r²SCAN+U run on strontium molybdate (P2_1/c, #14) finished: formation energy = -2.6 eV per atom; vs expt.: SrMoO4 (I41/a): formation enthalpy -369.8 kcal/mol (298 K)
PBEsol, from the optical spectrum run on Ba3La2Ge2Se4 (R-3m, #166), wavelength: 555, thickness: 200 finished: plasma energy of the free electrons = 2.11 eV